Calculated properties

compound  method  valence-band offset (film minus the substrate) [eV]  conduction-band offset (film minus the substrate) [eV]
trigonal SiO<sub>2</sub>(10-10)/MgSb<sub>2</sub>O<sub>6</sub>(101) interface  r2SCAN+rVV10 with HSE06 band edges  -1.47  3.12